Simulation summary

Task: estimate the PBEsol result for Bi<sub>2</sub>Mg<sub>2</sub>Sr [P-3m1, No. 164].
Answer: polycrystalline shear modulus in the Voigt-Reuss-Hill approximation 23.55 GPa, E<sub>VRH</sub> 58.14 GPa, c<sub>11</sub> 70.01 GPa, c<sub>12</sub> 23.32 GPa and c<sub>13</sub> 20.47 GPa